Calculated properties

Rb2MnSnBr6 in Fm-3m by r²SCAN+U+rVV10 => Mn–Br nearest-neighbor distance 2.66 Å, Sn–Br nearest-neighbor distance 2.89 Å, Rb–Br nearest-neighbor distance 3.92 Å
Ba6Sr12Ca in R-3 by r2SCAN meta-GGA => shortest Sr–Sr bond length 4.14 Å, Ba–Ca nearest-neighbor distance 4.16 Å
Ti5NbCo6 in Immm by r2SCAN meta-GGA => Ti–Co nearest-neighbor distance 2.57 Å, Nb–Co nearest-neighbor distance 2.63 Å
YAuOSe in Cmme by r2SCAN meta-GGA => Y–O nearest-neighbor distance 2.26 Å, Au–Se nearest-neighbor distance 2.53 Å
cubic Sc$_{3}$ZnN in Pm$\bar{3}$m by r2SCAN meta-GGA => Sc–N nearest-neighbor distance 2.19 Å, Sc–Zn nearest-neighbor distance 3.10 Å
orthorhombic Zr$_{3}$PtC in Cmcm by r2SCAN meta-GGA => Zr–C nearest-neighbor distance 2.32 Å, Zr–Pt nearest-neighbor distance 2.78 Å
tetragonal MnPt$_{9}$Cu$_{2}$ in P4/mmm by r2SCAN meta-GGA => Pt–Cu nearest-neighbor distance 2.72 Å, shortest Pt–Pt bond length 2.73 Å, Mn–Pt nearest-neighbor distance 2.74 Å
tetragonal Rb$_{2}$CaFeF$_{6}$ in I4/mmm by r²SCAN+U => Fe–F nearest-neighbor distance 2.01 Å, Ca–F nearest-neighbor distance 2.22 Å, Rb–F nearest-neighbor distance 3.04 Å
monoclinic AcScGeO$_{5}$ in C2/c by r2SCAN meta-GGA => Ge–O nearest-neighbor distance 1.76 Å, Sc–O nearest-neighbor distance 1.98 Å, Ac–O nearest-neighbor distance 2.37 Å
KCeCuCl6 in C2/c by r²SCAN+rVV10 => Cu–Cl nearest-neighbor distance 2.37 Å, Ce–Cl nearest-neighbor distance 2.64 Å, K–Cl nearest-neighbor distance 3.07 Å
Ti3Pd12Ag in P4/mmm by r2SCAN meta-GGA => Ti–Pd nearest-neighbor distance 2.65 Å, shortest Pd–Pd bond length 2.74 Å, Pd–Ag nearest-neighbor distance 2.76 Å
MgSn2Te3 in Fddd by r²SCAN+rVV10 => Mg–Te nearest-neighbor distance 3.00 Å, Sn–Te nearest-neighbor distance 3.11 Å